First-principles data

| Compound | Case | Functional | Remark | Result |
|---|---|---|---|---|
| amorphous In-Ga-Zn oxide (In:Ga:Zn = 1:1:2) | In atom (neighbours O at 2.10, 2.12, 2.23, 2.24 and 2.26 Å; nearest metal Ga at 3.11 Å; 1.98 Å from the defect) at an O vacancy holding one H (charge 0; as H on metal; the missing O was bonded to 1 In, 1 Ga and 2 Zn; nearest metals In at 2.0 Å, In at 2.0 Å, Zn at 2.1 Å, Ga at 2.6 Å and Zn at 3.3 Å) | LAK on r2SCAN geometries | a learned potential made the glass; it may ionize in a larger cell; this form is never the stable one in HSE06 | s-orbital spin population in the atom's PAW sphere 0.047 electrons; on-site p spin magnetisation within the PAW radius 0.033 electrons; spin-up minus spin-down d occupation in the atom's PAW sphere 0.009 electrons |
| amorphous InGaZnO_x (In/Ga/Zn molar ratio 2/3/1) | In atom (neighbours O at 2.08, 2.09, 2.12, 2.14 and 2.24 Å; nearest metal Zn at 3.12 Å; 4.13 Å from the defect) at an O vacancy (charge +1; the missing O was bonded to 1 In and 2 Ga; nearest metals Ga at 1.8 Å, In at 1.9 Å, Ga at 2.8 Å, Ga at 3.2 Å and Ga at 3.6 Å) | LAK on r2SCAN geometries | a learned potential made the glass; this form is never the stable one in HSE06 | s-orbital spin population in the atom's PAW sphere -0.001 electrons; on-site p spin magnetisation within the PAW radius -0.002 electrons; spin-up minus spin-down d occupation in the atom's PAW sphere 0.000 electrons |
| InGaZnO₄ with an amorphous structure | O atom (neighbours Ga at 1.82 Å (which has 3 O), Ga at 1.84 Å (4 O), Zn at 1.99 Å (4 O); 3.09 Å from the defect) at an O vacancy (charge +1; the missing O was bonded to 1 In, 1 Ga and 2 Zn; nearest metals Ga at 1.9 Å, Zn at 2.0 Å, In at 2.5 Å, Zn at 2.6 Å and Zn at 3.3 Å) | r²SCAN | a learned potential made the glass; it may ionize in a larger cell; this form is never the stable one in HSE06 | s-orbital spin population in the atom's PAW sphere 0.004 electrons; on-site p spin magnetisation within the PAW radius 0.032 electrons |
| amorphous InGaZnO_x (In/Ga/Zn molar ratio 1/2/1) | In atom (neighbours O at 2.08, 2.15, 2.19, 2.23, 2.30 and 2.32 Å; nearest metal Ga at 3.17 Å; 4.19 Å from the defect) at an O vacancy (charge +1; the missing O was bonded to 1 In and 2 Zn; nearest metals Zn at 1.8 Å, In at 1.8 Å, Zn at 1.9 Å, Ga at 3.5 Å and Ga at 3.7 Å) | HSE06 on r2SCAN geometries | a learned potential made the glass; this form is never the stable one in HSE06 | s-orbital spin population in the atom's PAW sphere 0.005 electrons; on-site p spin magnetisation within the PAW radius 0.003 electrons; spin-up minus spin-down d occupation in the atom's PAW sphere 0.001 electrons |
| amorphous Ga-Zn oxide (Ga:Zn = 1:1) | Ga atom (neighbours O at 1.83, 1.83, 1.85 and 1.85 Å; nearest metal Ga at 3.04 Å; 4.7 Å from the defect) at an O vacancy holding one H (charge 0; as H on metal; the missing O was bonded to 2 Ga and 1 Zn; nearest metals Ga at 1.6 Å, Ga at 2.0 Å, Zn at 2.2 Å, Ga at 3.3 Å and Ga at 3.5 Å) | HSE06 on r2SCAN geometries | a learned potential made the glass; it may ionize in a larger cell; this form is never the stable one in HSE06 | s-orbital spin population in the atom's PAW sphere 0.004 electrons; on-site p spin magnetisation within the PAW radius 0.002 electrons; spin-up minus spin-down d occupation in the atom's PAW sphere 0.001 electrons |
| amorphous In-Ga-Zn oxide (In:Ga:Zn = 1:3:6) | Ga atom (neighbours O at 1.83, 1.85 and 1.87 Å; nearest metal Zn at 3.01 Å; 1.8 Å from the defect) with the most spin in its sphere at an O vacancy (charge +1; the missing O was bonded to 1 Ga and 3 Zn; nearest metals Zn at 1.8 Å, Ga at 1.8 Å, Zn at 2.4 Å, Zn at 2.7 Å and Zn at 3.3 Å) | HSE06 on r2SCAN geometries | a learned potential made the glass; this form is never the stable one in HSE06 | s-orbital spin population in the atom's PAW sphere 0.077 electrons; on-site p spin magnetisation within the PAW radius 0.099 electrons; spin-up minus spin-down d occupation in the atom's PAW sphere 0.009 electrons |
| amorphous In-Zn-O with In:Zn = 1:2 | In atom (neighbours O at 2.12, 2.12, 2.18 and 2.30 Å; nearest metal Zn at 3.00 Å; 2.17 Å from the defect) with the most spin in its sphere at an O vacancy (charge +1; the missing O was bonded to 1 In and 3 Zn; nearest metals In at 2.2 Å, Zn at 2.4 Å, Zn at 2.5 Å, Zn at 2.6 Å and Zn at 3.3 Å) | HSE06 on r2SCAN geometries | a learned potential made the glass; the structure isn't a minimum in HSE06; it may ionize in a larger cell; this form is never the stable one in HSE06 | s-orbital spin population in the atom's PAW sphere 0.140 electrons; on-site p spin magnetisation within the PAW radius 0.079 electrons; spin-up minus spin-down d occupation in the atom's PAW sphere 0.005 electrons |
| amorphous In-Ga-Zn oxide (In:Ga:Zn = 2:1:1) | In atom (neighbours O at 2.06, 2.07, 2.09, 2.15 and 2.19 Å; nearest metal In at 3.08 Å; 4.14 Å from the defect) at an O vacancy holding one H (charge 0; as H on metal; the missing O was bonded to 1 In, 1 Ga and 1 Zn; nearest metals Zn at 2.0 Å, Ga at 2.2 Å, In at 2.2 Å, Ga at 3.0 Å and Zn at 3.5 Å) | LAK on r2SCAN geometries | a learned potential made the glass; the structure isn't a minimum in HSE06; it may ionize in a larger cell; this form is never the stable one in HSE06 | s-orbital spin population in the atom's PAW sphere 0.003 electrons; on-site p spin magnetisation within the PAW radius 0.002 electrons; spin-up minus spin-down d occupation in the atom's PAW sphere 0.001 electrons |